r2SCAN+U gives CrErO6Te in P-31c, trigonal (at 600 kelvin) a phonon frequency below which 50% of the heat is carried for a grain size of 100 nm of 86 cm⁻¹ and a phonon frequency below which 90% of the heat is carried for a grain size of 100 nm of 320 cm⁻¹.

r2SCAN+U gives CrO24P6Sb3 in R3, rhombohedral (at 300 kelvin) a phonon frequency below which 50% of the heat is carried for a grain size of 100 nm of 65 cm⁻¹ and a phonon frequency below which 90% of the heat is carried for a grain size of 100 nm of 265 cm⁻¹.

r2SCAN+rVV10 gives In2S5 in Cc, monoclinic (at 300 kelvin) a phonon frequency below which 50% of the heat is carried for a grain size of 100 nm of 46 cm⁻¹ and a phonon frequency below which 90% of the heat is carried for a grain size of 100 nm of 124 cm⁻¹.

r²SCAN predicts that ThNCl in P4/nmm (at 600 K) has a phonon frequency below which 50% of the heat is carried for a grain size of 100 nm of 125 cm⁻¹ and a phonon frequency below which 90% of the heat is carried for a grain size of 100 nm of 467 cm⁻¹.

r²SCAN gives Mg2HfO4 in C2/m (at 300 K) a phonon frequency below which 50% of the heat is carried for a grain size of 100 nm of 97 cm⁻¹ and a phonon frequency below which 90% of the heat is carried for a grain size of 100 nm of 373 cm⁻¹.

r2SCAN+U gives CrGeVO6 in P42nm (at 300 K) a phonon frequency below which 50% of the heat is carried for a grain size of 100 nm of 141 cm⁻¹ and a phonon frequency below which 90% of the heat is carried for a grain size of 100 nm of 331 cm⁻¹.

r²SCAN gives InIrO4 in P21/c, monoclinic (at 300 kelvin) a phonon frequency below which 50% of the heat is carried for a grain size of 100 nm of 107 cm⁻¹ and a phonon frequency below which 90% of the heat is carried for a grain size of 100 nm of 236 cm⁻¹.

r²SCAN gives CuHfS4Y in Imma, orthorhombic (at 300 kelvin) a phonon frequency below which 50% of the heat is carried for a grain size of 100 nm of 47 cm⁻¹ and a phonon frequency below which 90% of the heat is carried for a grain size of 100 nm of 187 cm⁻¹.

r²SCAN predicts that NbO4Sb in Pna21, orthorhombic (at 600 kelvin) has a phonon frequency below which 50% of the heat is carried for a grain size of 100 nm of 69 cm⁻¹ and a phonon frequency below which 90% of the heat is carried for a grain size of 100 nm of 417 cm⁻¹.

r²SCAN gives F6O4PbZr3 in Fm-3m, cubic (at 300 kelvin) a phonon frequency below which 50% of the heat is carried for a grain size of 100 nm of 117 cm⁻¹ and a phonon frequency below which 90% of the heat is carried for a grain size of 100 nm of 288 cm⁻¹.

r2SCAN+rVV10 predicts that Al2Ca2Se5 in P-3m1, trigonal (at 300 kelvin) has a phonon frequency below which 50% of the heat is carried for a grain size of 100 nm of 76 cm⁻¹ and a phonon frequency below which 90% of the heat is carried for a grain size of 100 nm of 127 cm⁻¹.

r2SCAN+U gives Mg3NiO4 in Cmmm, orthorhombic (at 600 kelvin) a phonon frequency below which 50% of the heat is carried for a grain size of 100 nm of 191 cm⁻¹ and a phonon frequency below which 90% of the heat is carried for a grain size of 100 nm of 419 cm⁻¹.

r²SCAN predicts that ZnBeO2 in I-42d (at 600 K) has a phonon frequency below which 50% of the heat is carried for a grain size of 100 nm of 103 cm⁻¹ and a phonon frequency below which 90% of the heat is carried for a grain size of 100 nm of 500 cm⁻¹.

r2SCAN+U gives double perovskite Ba2CoO6W (at 600 kelvin) a phonon frequency below which 50% of the heat is carried for a grain size of 100 nm of 79 cm⁻¹ and a phonon frequency below which 90% of the heat is carried for a grain size of 100 nm of 395 cm⁻¹.

r2SCAN+U predicts that CoIrAsO6 in P-31c (at 300 K) has a phonon frequency below which 50% of the heat is carried for a grain size of 100 nm of 90 cm⁻¹ and a phonon frequency below which 90% of the heat is carried for a grain size of 100 nm of 253 cm⁻¹.

r²SCAN predicts that Cr2GaNaO8 in C2/m, monoclinic (at 300 kelvin) has a phonon frequency below which 50% of the heat is carried for a grain size of 100 nm of 74 cm⁻¹ and a phonon frequency below which 90% of the heat is carried for a grain size of 100 nm of 267 cm⁻¹.

r²SCAN gives GaNbO4 in Pnc2 (at 300 K) a phonon frequency below which 50% of the heat is carried for a grain size of 100 nm of 99 cm⁻¹ and a phonon frequency below which 90% of the heat is carried for a grain size of 100 nm of 335 cm⁻¹.

r2SCAN+U predicts that orthorhombic neodymium manganite (at 600 kelvin) has a phonon frequency below which 50% of the heat is carried for a grain size of 100 nm of 75 cm⁻¹ and a phonon frequency below which 90% of the heat is carried for a grain size of 100 nm of 418 cm⁻¹.

r2SCAN+rVV10 predicts that AsLaSrTe in R3m, rhombohedral (at 600 kelvin) has a phonon frequency below which 50% of the heat is carried for a grain size of 100 nm of 63 cm⁻¹ and a phonon frequency below which 90% of the heat is carried for a grain size of 100 nm of 103 cm⁻¹.

r2SCAN+U predicts that Ga2Mn3O8 in C2/m, monoclinic (at 300 kelvin) has a phonon frequency below which 50% of the heat is carried for a grain size of 100 nm of 95 cm⁻¹ and a phonon frequency below which 90% of the heat is carried for a grain size of 100 nm of 301 cm⁻¹.

r2SCAN+rVV10 gives olivine-type Mn2Se4Sn (at 300 kelvin) a phonon frequency below which 50% of the heat is carried for a grain size of 100 nm of 37 cm⁻¹ and a phonon frequency below which 90% of the heat is carried for a grain size of 100 nm of 94 cm⁻¹.

r²SCAN predicts that manganese aluminum germanide in Pnma, orthorhombic (at 300 kelvin) has a phonon frequency below which 50% of the heat is carried for a grain size of 100 nm of 84 cm⁻¹ and a phonon frequency below which 90% of the heat is carried for a grain size of 100 nm of 174 cm⁻¹.

r²SCAN predicts that HfZr2Ni4Sb4 in I-42m (at 300 K) has a phonon frequency below which 50% of the heat is carried for a grain size of 100 nm of 69 cm⁻¹ and a phonon frequency below which 90% of the heat is carried for a grain size of 100 nm of 156 cm⁻¹.

r2SCAN+rVV10 gives S2SiSr2Te2 in P21/m, monoclinic (at 600 kelvin) a phonon frequency below which 50% of the heat is carried for a grain size of 100 nm of 36 cm⁻¹ and a phonon frequency below which 90% of the heat is carried for a grain size of 100 nm of 150 cm⁻¹.

r²SCAN gives CuORb in I4/mmm, tetragonal (at 300 kelvin) a phonon frequency below which 50% of the heat is carried for a grain size of 100 nm of 42 cm⁻¹ and a phonon frequency below which 90% of the heat is carried for a grain size of 100 nm of 85 cm⁻¹.

r²SCAN gives MgF2 in I41/amd (at 600 K) a phonon frequency below which 50% of the heat is carried for a grain size of 100 nm of 132 cm⁻¹ and a phonon frequency below which 90% of the heat is carried for a grain size of 100 nm of 322 cm⁻¹.

r²SCAN gives pyrochlore erbium stannate (at 300 kelvin) a phonon frequency below which 50% of the heat is carried for a grain size of 100 nm of 67 cm⁻¹ and a phonon frequency below which 90% of the heat is carried for a grain size of 100 nm of 309 cm⁻¹.

r²SCAN gives AlNd3NiS7 in P63, hexagonal (at 600 kelvin) a phonon frequency below which 50% of the heat is carried for a grain size of 100 nm of 39 cm⁻¹ and a phonon frequency below which 90% of the heat is carried for a grain size of 100 nm of 101 cm⁻¹.

r2SCAN+rVV10 gives gallium(II) telluride in R-3m, rhombohedral (at 600 kelvin) a phonon frequency below which 50% of the heat is carried for a grain size of 100 nm of 49 cm⁻¹ and a phonon frequency below which 90% of the heat is carried for a grain size of 100 nm of 83 cm⁻¹.

r2SCAN+rVV10 gives AgNa2Sb in Cmcm, orthorhombic (at 300 kelvin) a phonon frequency below which 50% of the heat is carried for a grain size of 100 nm of 38 cm⁻¹ and a phonon frequency below which 90% of the heat is carried for a grain size of 100 nm of 117 cm⁻¹.

r²SCAN predicts that Cu3SeTe3V in R3m, rhombohedral (at 600 kelvin) has a phonon frequency below which 50% of the heat is carried for a grain size of 100 nm of 41 cm⁻¹ and a phonon frequency below which 90% of the heat is carried for a grain size of 100 nm of 85 cm⁻¹.

r2SCAN+U predicts that FeO6Sr2Ta in P21/c, monoclinic (at 300 kelvin) has a phonon frequency below which 50% of the heat is carried for a grain size of 100 nm of 116 cm⁻¹ and a phonon frequency below which 90% of the heat is carried for a grain size of 100 nm of 348 cm⁻¹.